Formula; Symmetry; Case; measured; Method; Remark; Calculated VBM–CBM gap [eV]
Ag2 Mg1 S4 Sn1; P-42m, tetragonal; -; -; SOGGA; -; 0.4
Pb3CdSnS5; R3m; -; -; r2SCAN-L; -; 0.6
Pt1 Si1 Ti1; F-43m, cubic; -0.5% isotropic strain within the (001) plane; -; DD-RSH-CAM; -; 1.5
Ag1 S1 Se1 Y1; Cm, monoclinic; -; -; r2SCAN0; -; 3.7
Ga2 Ge1 Te1; I-42d, tetragonal; -; -; optB88-vdW; doubtful: the gap is so narrow that the bands may be crossed or inverted; 0.1
Al1 Sb1; P6_3/mmc, hexagonal; -; Al1 Sb1 (F-43m): band gap 1.65 eV (300 K); HSE06; -; 0.0
CuSnSb; Pmn21; -; -; HSE06; -; 0.0
pyrite-type PtN2; -; uniaxially strained by +1.5% along [001]; -; HSE06; -; 2.3